Computed values

[r²SCAN on r²SCAN+rVV10 geometries] adsorbate-free Cu (110) facet, surface Cu atom (bonded to 7 Cu, and to N of the adsorbate; 0.1 Å above the adsorbate-free surface's top heavy atom; one of 4 alike) beside the adsorbed product of the step N2H4 → NH2* + NH2* (N2H4 dissociates at its N-N bond), 0.93 nm⁻² coverage (remark: the product may have lower forms): ground-state partial charge on Cu from Bader analysis = 0.23 e, net Bader charge of the core-ionized copper atom, core-hole charge included = 0.71 e